* TaZr₃Y₃N₈ (R-3m, No. 166), neutral Y-on-Zr antisite defect, vs. pure elements, 30 atoms/cell: optB88-vdW (remark: doubtful: it includes the strain energy of another functional's geometry) energy of formation 0.49 eV
* Al₆Cu (I4/mmm, No. 139), (0 0 1) facet, 13.4 Å thick film: PBEsol work function 4.35 eV
* Al₃IrHf₂ (P6₃/mmc, No. 194), (10-10) facet, 4.5 Å thick film: r2SCAN E_surf 1.90 J/m²
* Ag₅Pt₇ (C2/m, No. 12): MACE-MPA-0 (machine-learned potential) mean atomic volume 16.2 Å^3/atom